Computed values

Within RPBE, Ir (Fm-3m) (in hydrostatic tension) (remark: past the first instability in r2SCAN) is found to have a negative pressure −P at an average linear strain of 8% of 41.6 GPa, a negative pressure −P at an average linear strain of 10% of 44.4 GPa, a negative pressure −P at an average linear strain of 12% of 45.5 GPa, a negative pressure −P at an average linear strain of 14% of 45.4 GPa and a negative pressure −P at an average linear strain of 16% of 44.4 GPa. SiC (#186) (polytype 4H, hydrostatic tensile loading) was studied in RPBE, where its negative pressure −P at an average linear strain of 0.8% equals 4.69 GPa, its negative pressure −P at an average linear strain of 2% equals 10.9 GPa, its negative pressure −P at an average linear strain of 4% equals 19.1 GPa, its negative pressure −P at an average linear strain of 6% equals 25.2 GPa, its negative pressure −P at an average linear strain of 8% equals 29.6 GPa and its negative pressure −P at an average linear strain of 10% equals 32.6 GPa.